Benchmark for apatite-type Ca5(PO4)3Br

### Density
| source | value | notes |
|---|---|---|
| HSE06 | 3.33 g/cm³ | calculated |
| r2SCAN | 3.37 g/cm³ | calculated |
| experiment | 3.376 g/cm³ | apatite, X-ray density, from lattice parameters |